Calculations on the (100) surface of CaMnO3 [Pnma] (ending in 2 O over Ca) with r2SCAN+U yield a surface energy of 1.41 J/m².
With DFT-r2SCAN, we obtain for a (103) slab of tetragonal SmPd2Ge2 [I4/mmm] (outermost layer Pd, subsurface Ge) a surface energy of 1.06 J/m².
With DFT-r2SCAN, we obtain for a (10-10) slab of trigonal Ba3ZrSn2O9 [P-3m1] (outermost layer half a plane of O, subsurface BaSnO, 2 O and BaZrO) a surface energy of 1.37 J/m².
Calculations on a (010) slab of monoclinic SrSnS2 [P21/c] (outermost layer SrSnS, subsurface S) with r2SCAN+rVV10 yield a surface energy of 0.43 J/m².
Calculations on a (101) slab of tetragonal BaCu2Sb2 [I4/mmm] (outermost layer half a plane of Ba, subsurface Cu, Sb and Cu) with DFT-r2SCAN yield a surface energy of 0.63 J/m².
Calculations on a (01-12) slab of ilmenite cadmium metastannate [R-3] (outermost layer O, subsurface O and Cd) with DFT-r2SCAN yield a surface energy of 1.22 J/m².
Calculations on a (011) slab of orthorhombic Hf2N2S [Immm] (outermost layer N, subsurface Hf) with DFT-r2SCAN yield a surface energy of 1.03 J/m².
Calculations on a (110) slab of monoclinic WSi2O6 [C2/c] (outermost layer O, subsurface WO) with r2SCAN+U yield a surface energy of 1.07 J/m².
Calculations on the (11-20) surface of Mg4ZnSe5 [R3m] (ending in Mg4ZnSe5 over Mg4ZnSe5) with r2SCAN+rVV10 yield a surface energy of 0.60 J/m².
With r2SCAN+rVV10, we obtain for a (110) slab of cubic AgTe3 [Im-3m] (outermost layer half a plane of Te, subsurface AgTe) a surface energy of 0.45 J/m².
With DFT-r2SCAN, we obtain for a (101) slab of tetragonal CaAu2Ge2 [I4/mmm] (outermost layer half a plane of Ca, subsurface Au) a surface energy of 0.72 J/m².
With DFT-r2SCAN, we obtain for a (010) slab of orthorhombic ScTaO4 (scandium tantalate) [Pnc2] (outermost layer O, subsurface O and ScTa) a surface energy of 1.80 J/m².